Computed values

PuCu2Si2 in I4/mmm | WC (remark: not the ground state) | magnetic moment: 1.0 μB per atom
Sc3InSi4O14 in #166 | r2SCAN meta-GGA | calculated band gap: 3.6 eV